We ran r2SCAN + T-matrix and Boltzmann transport on the silicon monovacancy (V_Si) in 3C-SiC (#216) (1×10²⁰ cm⁻³ of defects in the +2 charge state, neglecting phonon-carrier scattering) (remark: this method missed its lab check on dopants that give free carriers; the defect's scattering is probably a little low; may not be converged in the phonon mesh; the change in the bonds probably reaches beyond the atoms calculated; rough, as its electronic state depends on the k-points; a lower structure may have been missed; this charge state may not be the stable one) and found that its lattice thermal conductivity (T = 300 K, boundary mean free path Λb = 20 nm) is 26.4 W/(m K), its lattice thermal conductivity (T = 300 K, boundary mean free path Λb = 100 nm) is 51.3 W/(m K) and its lattice thermal conductivity (T = 300 K, boundary mean free path Λb = 1000 nm) is 83.4 W/(m K).